Computed values

At the RPBE level, Re segregant at the N-terminated Cu(111)/WC-type TaN(0001) coincidence interface (areal solute density 1/0.66 nm⁻², commensurate 4:3 surface cells, θ = 30°, ε(TaN) = -0.6%, -0.6%) (remark: the same calculation in r2SCAN missed its lab check; an idealized interface, with no sites tried inside the TaN; the fracture surfaces are metastable) shows a Rice-Wang ΔW_sep per solute, solute retained on the cleaved Cu surface (< 0 embrittling) of 1.03 eV.
According to r2SCAN+rVV10, free-standing monolayer 1H-MoSe2 with a vacancy of one Mo and three of its Se neighbours (cut from the upper face) (in a periodic sheet of 77 atoms) (remark: the defect has reconstructed, with an atom moved to another site) has a net spin magnetisation of 0.00 μB, a radius of the widest straight channel through the sheet (to the nuclei) of 1.81 Å and a largest displacement of an atom as the defect relaxes of 2.61 Å.
At the PBEsol ΔSCF on r2SCAN+rVV10 geometries level, an I atom (bonded to Ti) of intact adsorbed TiI4 on bare Si(100) p(2×2) surface with tilted dimers (adsorption density 0.85 nm⁻²) (remark: not checked against measurements; at best metastable, as a reacted form is lower; a charge-transfer final state, so the main line may lie higher) shows a core-level I 3d5/2 binding-energy shift (relative to I bonded to Ti in gaseous titanium tetraiodide) of -1.94 eV.
According to r2SCAN+rVV10, the ligand transfer O* + CF4 → O-CF3* + F*, which hands F to a top Al atom (originally bonded to 3 O) on amorphous Al2O3 at zero adsorbate coverage (1.11 nm² slab cell) (remark: one patch of a glass that a learned potential made) has a Bader charge of the reacting O atom in the activated complex of -1.50 e, a Bader charge of the reacting Al atom in the activated complex of 2.58 e, a Bader charge of the reacting C atom in the activated complex of 2.45 e and a Bader charge of the reacting F atom in the activated complex of -0.74 e.